First-principles data

Compound; Space group; Theory; ΔEf [eV/atom]
PdCu₄Cd₄In; R3m; DFT-r2SCAN; -0.1
tantalum oxytrifluoride; Immm; r2SCAN+rVV10; -3.3
Nb₆PtAl; Pm3̄; DFT-r2SCAN; -0.4
HgGa₂S₂; P6̄m2; DFT-r2SCAN; -0.6
Ga2GeO5; P-1; DFT-HSE06; -1.9
NaMo₃Te₃; P6₃/m; DFT-r2SCAN; -0.5
Ba₃InN₃; P6₃/m; DFT-r2SCAN; -0.5
Sc₂IrPt; Fm3̄m; DFT-r2SCAN; -1.2
ordered In₀.₂Al₀.₈As; P2₁; r2SCAN+rVV10; -0.6
Cs₉Sc(BO₃)₄; C2; DFT-r2SCAN; -2.3
Cs2Cl; P4/mmm; vdW-DF3-opt2; -1.4
Pt₂InBi; P6̄m2; r2SCAN+rVV10; -0.4
FeAl₂(PO₄)₃; R3̄c; r2SCAN+U; -2.7
FeCoB₂; Pmmn; DFT-r2SCAN; -0.3
mercury polonide; P4₂/mnm; r2SCAN+rVV10; 0.0
AlHTe; Pbca; HSE06+D3; -0.2